crystal & space group & method & magnetic moment [μB/atom] \\
\hline
Hf$_2$ZrCN$_2$ & P6$_3$/mmc & r2SCAN & 0.00 \\
NaMnSi$_2$O$_6$ pyroxene & - & r2SCAN & 0.40 \\